1. ordered Cs$_{0.5}$Rb$_{0.5}$Al$_3$GeSb$_2$ (Pmn2$_1$): r2SCAN meta-GGA r2SCAN-BTE κ$_l$ ∥ a at 300 K 7.32 W/(m K), r2SCAN lattice thermal conductivity κ$_L$ in the b direction at 300 K from the phonon Boltzmann equation 3.08 W/(m K), lattice thermal conductivity κ$_L$ in the c direction at 300 K from the phonon BTE with the r2SCAN functional 4.12 W/(m K), phonon MFP at 50% of cumulative κ$_L$ at 300 K from the Boltzmann transport equation with r2SCAN 59.6 nm, directionally averaged lattice thermal conductivity κ$_l$ at 300 K for a monoisotopic composition (Peierls–Boltzmann equation, r2SCAN) 4.95 W/(m K), four-phonon contribution to the total scattering rate of heat-carrying phonons at 300 K (BTE, r2SCAN) 8.8 %
2. gahnite (zinc aluminate): r2SCAN meta-GGA r2SCAN-BTE κ$_l$ ∥ a at 300 K 29.10 W/(m K), r2SCAN lattice thermal conductivity κ$_L$ in the b direction at 300 K from the phonon Boltzmann equation 29.10 W/(m K), lattice thermal conductivity κ$_L$ in the c direction at 300 K from the phonon BTE with the r2SCAN functional 29.10 W/(m K), phonon MFP at 50% of cumulative κ$_L$ at 300 K from the Boltzmann transport equation with r2SCAN 108.3 nm, directionally averaged lattice thermal conductivity κ$_l$ at 300 K for a monoisotopic composition (Peierls–Boltzmann equation, r2SCAN) 29.94 W/(m K), four-phonon contribution to the total scattering rate of heat-carrying phonons at 300 K (BTE, r2SCAN) 3.0 % [expt.: thermal conductivity 27.3 W/(m K) (ceramic, 97.0% dense, xenon flash)]
3. ZrSnO$_4$ (Pca2$_1$): r2SCAN meta-GGA r2SCAN-BTE κ$_l$ ∥ a at 300 K 7.74 W/(m K), r2SCAN lattice thermal conductivity κ$_L$ in the b direction at 300 K from the phonon Boltzmann equation 10.05 W/(m K), lattice thermal conductivity κ$_L$ in the c direction at 300 K from the phonon BTE with the r2SCAN functional 10.25 W/(m K), phonon MFP at 50% of cumulative κ$_L$ at 300 K from the Boltzmann transport equation with r2SCAN 47.6 nm, directionally averaged lattice thermal conductivity κ$_l$ at 300 K for a monoisotopic composition (Peierls–Boltzmann equation, r2SCAN) 9.51 W/(m K), four-phonon contribution to the total scattering rate of heat-carrying phonons at 300 K (BTE, r2SCAN) 2.8 %
4. BaLa$_4$Si$_3$O$_{13}$ (P$\bar{3}$): r2SCAN meta-GGA r2SCAN-BTE κ$_l$ ∥ a at 300 K 1.61 W/(m K), r2SCAN lattice thermal conductivity κ$_L$ in the b direction at 300 K from the phonon Boltzmann equation 1.61 W/(m K), lattice thermal conductivity κ$_L$ in the c direction at 300 K from the phonon BTE with the r2SCAN functional 1.79 W/(m K), phonon MFP at 50% of cumulative κ$_L$ at 300 K from the Boltzmann transport equation with r2SCAN 31.6 nm, directionally averaged lattice thermal conductivity κ$_l$ at 300 K for a monoisotopic composition (Peierls–Boltzmann equation, r2SCAN) 1.68 W/(m K), four-phonon contribution to the total scattering rate of heat-carrying phonons at 300 K (BTE, r2SCAN) 12.5 %
5. NaDyF$_4$ (P1): r2SCAN meta-GGA r2SCAN-BTE κ$_l$ ∥ a at 300 K 2.07 W/(m K), r2SCAN lattice thermal conductivity κ$_L$ in the b direction at 300 K from the phonon Boltzmann equation 2.12 W/(m K), lattice thermal conductivity κ$_L$ in the c direction at 300 K from the phonon BTE with the r2SCAN functional 2.08 W/(m K), phonon MFP at 50% of cumulative κ$_L$ at 300 K from the Boltzmann transport equation with r2SCAN 19.1 nm, directionally averaged lattice thermal conductivity κ$_l$ at 300 K for a monoisotopic composition (Peierls–Boltzmann equation, r2SCAN) 2.15 W/(m K), four-phonon contribution to the total scattering rate of heat-carrying phonons at 300 K (BTE, r2SCAN) 8.0 %
6. Cs4HgGa12Sb6P4 (R-3): r2SCAN meta-GGA r2SCAN-BTE κ$_l$ ∥ a at 300 K 1.28 W/(m K), r2SCAN lattice thermal conductivity κ$_L$ in the b direction at 300 K from the phonon Boltzmann equation 1.28 W/(m K), lattice thermal conductivity κ$_L$ in the c direction at 300 K from the phonon BTE with the r2SCAN functional 1.35 W/(m K), phonon MFP at 50% of cumulative κ$_L$ at 300 K from the Boltzmann transport equation with r2SCAN 101.4 nm, directionally averaged lattice thermal conductivity κ$_l$ at 300 K for a monoisotopic composition (Peierls–Boltzmann equation, r2SCAN) 1.31 W/(m K), four-phonon contribution to the total scattering rate of heat-carrying phonons at 300 K (BTE, r2SCAN) 7.0 %
7. LiBe$_2$GaSe$_4$ (Pmn2$_1$): r2SCAN+rVV10 r2SCAN-BTE κ$_l$ ∥ a at 300 K 14.68 W/(m K), r2SCAN lattice thermal conductivity κ$_L$ in the b direction at 300 K from the phonon Boltzmann equation 13.73 W/(m K), lattice thermal conductivity κ$_L$ in the c direction at 300 K from the phonon BTE with the r2SCAN functional 15.82 W/(m K), phonon MFP at 50% of cumulative κ$_L$ at 300 K from the Boltzmann transport equation with r2SCAN 148.4 nm, directionally averaged lattice thermal conductivity κ$_l$ at 300 K for a monoisotopic composition (Peierls–Boltzmann equation, r2SCAN) 15.75 W/(m K), four-phonon contribution to the total scattering rate of heat-carrying phonons at 300 K (BTE, r2SCAN) 6.1 %
8. AgZn$_2$BO$_4$ (I$\bar{4}$2m): r2SCAN meta-GGA r2SCAN-BTE κ$_l$ ∥ a at 300 K 7.15 W/(m K), r2SCAN lattice thermal conductivity κ$_L$ in the b direction at 300 K from the phonon Boltzmann equation 7.15 W/(m K), lattice thermal conductivity κ$_L$ in the c direction at 300 K from the phonon BTE with the r2SCAN functional 5.26 W/(m K), phonon MFP at 50% of cumulative κ$_L$ at 300 K from the Boltzmann transport equation with r2SCAN 38.2 nm, directionally averaged lattice thermal conductivity κ$_l$ at 300 K for a monoisotopic composition (Peierls–Boltzmann equation, r2SCAN) 6.69 W/(m K), four-phonon contribution to the total scattering rate of heat-carrying phonons at 300 K (BTE, r2SCAN) 14.7 %
9. In$_7$Ir$_9$S$_{24}$ (C2/m): r2SCAN+rVV10 r2SCAN-BTE κ$_l$ ∥ a at 300 K 8.24 W/(m K), r2SCAN lattice thermal conductivity κ$_L$ in the b direction at 300 K from the phonon Boltzmann equation 9.72 W/(m K), lattice thermal conductivity κ$_L$ in the c direction at 300 K from the phonon BTE with the r2SCAN functional 9.87 W/(m K), phonon MFP at 50% of cumulative κ$_L$ at 300 K from the Boltzmann transport equation with r2SCAN 172.8 nm, directionally averaged lattice thermal conductivity κ$_l$ at 300 K for a monoisotopic composition (Peierls–Boltzmann equation, r2SCAN) 9.43 W/(m K), four-phonon contribution to the total scattering rate of heat-carrying phonons at 300 K (BTE, r2SCAN) 4.0 %
10. ordered Ga$_{0.5}$Al$_{0.5}$N (Pna2$_1$): r2SCAN meta-GGA r2SCAN-BTE κ$_l$ ∥ a at 300 K 107.32 W/(m K), r2SCAN lattice thermal conductivity κ$_L$ in the b direction at 300 K from the phonon Boltzmann equation 105.80 W/(m K), lattice thermal conductivity κ$_L$ in the c direction at 300 K from the phonon BTE with the r2SCAN functional 109.90 W/(m K), phonon MFP at 50% of cumulative κ$_L$ at 300 K from the Boltzmann transport equation with r2SCAN 831.4 nm, directionally averaged lattice thermal conductivity κ$_l$ at 300 K for a monoisotopic composition (Peierls–Boltzmann equation, r2SCAN) 112.07 W/(m K), four-phonon contribution to the total scattering rate of heat-carrying phonons at 300 K (BTE, r2SCAN) 2.0 %
11. LuBeCrO$_4$ (Pnma): r2SCAN meta-GGA (remark: without scattering by spins) r2SCAN-BTE κ$_l$ ∥ a at 300 K 6.87 W/(m K), r2SCAN lattice thermal conductivity κ$_L$ in the b direction at 300 K from the phonon Boltzmann equation 12.22 W/(m K), lattice thermal conductivity κ$_L$ in the c direction at 300 K from the phonon BTE with the r2SCAN functional 4.41 W/(m K), directionally averaged lattice thermal conductivity κ$_l$ at 300 K for a monoisotopic composition (Peierls–Boltzmann equation, r2SCAN) 7.86 W/(m K), r2SCAN-BTE phonon thermal conductivity at 300 K, maximised over all directions 12.22 W/(m K)
12. lizardite (Mg$_3$Si$_2$O$_5$(OH)$_4$) (P31m): r2SCAN+rVV10 r2SCAN-BTE κ$_l$ ∥ a at 300 K 20.22 W/(m K), r2SCAN lattice thermal conductivity κ$_L$ in the b direction at 300 K from the phonon Boltzmann equation 20.22 W/(m K), lattice thermal conductivity κ$_L$ in the c direction at 300 K from the phonon BTE with the r2SCAN functional 3.90 W/(m K), phonon MFP at 50% of cumulative κ$_L$ at 300 K from the Boltzmann transport equation with r2SCAN 46.0 nm, directionally averaged lattice thermal conductivity κ$_l$ at 300 K for a monoisotopic composition (Peierls–Boltzmann equation, r2SCAN) 14.87 W/(m K), four-phonon contribution to the total scattering rate of heat-carrying phonons at 300 K (BTE, r2SCAN) 18.0 % [expt.: thermal conductivity 2.33 W/(m K) (lizardite, 298 K)]